Crystal; Case; Functional; Remark; Result
gaseous AlH2(NMe3); name: dihydrido(trimethylamine)aluminium; G0W0@ωB97X-D3(BJ)//ωB97X-D3(BJ); not checked against measurements; "electron binding energy of occupied level 13, numbered downward from the highest with degenerate levels taken together 21.0 eV; electron binding energy of occupied level 14, numbered downward from the highest with degenerate levels taken together 24.0 eV; electron binding energy of occupied level 15, numbered downward from the highest with degenerate levels taken together 30.0 eV"
gaseous SePh2; name: diphenylselenium; G0W0@ωB97X-D3(BJ)//ωB97X-D3(BJ); -; "electron binding energy of occupied level 13, numbered downward from the highest with degenerate levels taken together 15.3 eV; electron binding energy of occupied level 14, numbered downward from the highest with degenerate levels taken together 15.5 eV; electron binding energy of occupied level 15, numbered downward from the highest with degenerate levels taken together 17.1 eV; electron binding energy of occupied level 16, numbered downward from the highest with degenerate levels taken together 18.8 eV; electron binding energy of occupied level 17, numbered downward from the highest with degenerate levels taken together 19.6 eV"
gaseous BBr3(OMe2); name: tribromo(dimethyl ether)boron; G0W0@ωB97X-D3(BJ)//ωB97X-D3(BJ); -; electron binding energy of occupied level 13, numbered downward from the highest with degenerate levels taken together 19.4 eV
gaseous nOctSH; name: 1-octanethiol; G0W0@ωB97X-D3(BJ)//ωB97X-D3(BJ); -; "electron binding energy of occupied level 13, numbered downward from the highest with degenerate levels taken together 14.9 eV; electron binding energy of occupied level 14, numbered downward from the highest with degenerate levels taken together 15.8 eV; electron binding energy of occupied level 15, numbered downward from the highest with degenerate levels taken together 16.5 eV; electron binding energy of occupied level 16, numbered downward from the highest with degenerate levels taken together 19.2 eV; electron binding energy of occupied level 17, numbered downward from the highest with degenerate levels taken together 19.3 eV; electron binding energy of occupied level 18, numbered downward from the highest with degenerate levels taken together 19.6 eV"
gaseous AlMe(acac); name: (acetylacetonato)(methyl)aluminium; G0W0@ωB97X-D3(BJ)//ωB97X-D3(BJ); not checked against measurements; "electron binding energy of occupied level 13, numbered downward from the highest with degenerate levels taken together 15.3 eV; electron binding energy of occupied level 14, numbered downward from the highest with degenerate levels taken together 15.5 eV; electron binding energy of occupied level 15, numbered downward from the highest with degenerate levels taken together 15.9 eV; electron binding energy of occupied level 16, numbered downward from the highest with degenerate levels taken together 16.9 eV; electron binding energy of occupied level 17, numbered downward from the highest with degenerate levels taken together 17.4 eV; electron binding energy of occupied level 18, numbered downward from the highest with degenerate levels taken together 18.9 eV"
gaseous OAc; name: the neutral radical of the acetato ligand; G0W0@ωB97X-D3(BJ)//ωB97X-D3(BJ); not checked against measurements; "electron binding energy of occupied level 13, numbered downward from the highest with degenerate levels taken together 25.2 eV; electron binding energy of occupied level 14, numbered downward from the highest with degenerate levels taken together 30.5 eV; electron binding energy of occupied level 15, numbered downward from the highest with degenerate levels taken together 31.6 eV; electron binding energy of occupied level 16, numbered downward from the highest with degenerate levels taken together 34.0 eV; electron binding energy of occupied level 17, numbered downward from the highest with degenerate levels taken together 35.0 eV"
gaseous Zr(NMe2)3(OSiH3); name: tris(dimethylamido)(siloxo)zirconium; G0W0@ωB97X-D3(BJ)//ωB97X-D3(BJ); not checked against measurements; "electron binding energy of occupied level 13, numbered downward from the highest with degenerate levels taken together 19.7 eV; electron binding energy of occupied level 14, numbered downward from the highest with degenerate levels taken together 22.8 eV; electron binding energy of occupied level 15, numbered downward from the highest with degenerate levels taken together 26.9 eV; electron binding energy of occupied level 16, numbered downward from the highest with degenerate levels taken together 28.5 eV; electron binding energy of occupied level 17, numbered downward from the highest with degenerate levels taken together 36.1 eV"
gaseous SiMe(NEt2); name: (diethylamido)(methyl)silicon; G0W0@ωB97X-D3(BJ)//ωB97X-D3(BJ); -; electron binding energy of occupied level 13, numbered downward from the highest with degenerate levels taken together 19.5 eV
gaseous MoBr2(CO); name: dibromo(carbonyl)molybdenum; G0W0@ωB97X-D3(BJ)//ωB97X-D3(BJ); not checked against measurements; "electron binding energy of occupied level 13, numbered downward from the highest with degenerate levels taken together 16.5 eV; electron binding energy of occupied level 14, numbered downward from the highest with degenerate levels taken together 17.1 eV; electron binding energy of occupied level 15, numbered downward from the highest with degenerate levels taken together 17.2 eV; electron binding energy of occupied level 16, numbered downward from the highest with degenerate levels taken together 17.6 eV; electron binding energy of occupied level 17, numbered downward from the highest with degenerate levels taken together 20.4 eV; electron binding energy of occupied level 18, numbered downward from the highest with degenerate levels taken together 23.5 eV"
gaseous Hf(OEt)3; name: triethoxohafnium; G0W0@ωB97X-D3(BJ)//ωB97X-D3(BJ); not checked against measurements; "electron binding energy of occupied level 13, numbered downward from the highest with degenerate levels taken together 16.0 eV; electron binding energy of occupied level 14, numbered downward from the highest with degenerate levels taken together 20.0 eV; electron binding energy of occupied level 15, numbered downward from the highest with degenerate levels taken together 20.2 eV; electron binding energy of occupied level 16, numbered downward from the highest with degenerate levels taken together 23.7 eV; electron binding energy of occupied level 17, numbered downward from the highest with degenerate levels taken together 29.9 eV; electron binding energy of occupied level 18, numbered downward from the highest with degenerate levels taken together 39.3 eV"
gaseous Co(EtCp)H; name: (ethylcyclopentadienyl)hydridocobalt; G0W0@ωB97X-D3(BJ)//ωB97X-D3(BJ); not checked against measurements; "electron binding energy of occupied level 13, numbered downward from the highest with degenerate levels taken together 12.7 eV; electron binding energy of occupied level 14, numbered downward from the highest with degenerate levels taken together 12.8 eV; electron binding energy of occupied level 15, numbered downward from the highest with degenerate levels taken together 13.0 eV; electron binding energy of occupied level 16, numbered downward from the highest with degenerate levels taken together 13.1 eV; electron binding energy of occupied level 17, numbered downward from the highest with degenerate levels taken together 13.2 eV; electron binding energy of occupied level 18, numbered downward from the highest with degenerate levels taken together 13.4 eV"
gaseous MoF3(NH2); name: amidotrifluoromolybdenum; G0W0@ωB97X-D3(BJ)//ωB97X-D3(BJ); not checked against measurements; "electron binding energy of occupied level 13, numbered downward from the highest with degenerate levels taken together 27.2 eV; electron binding energy of occupied level 14, numbered downward from the highest with degenerate levels taken together 35.5 eV; electron binding energy of occupied level 15, numbered downward from the highest with degenerate levels taken together 36.0 eV"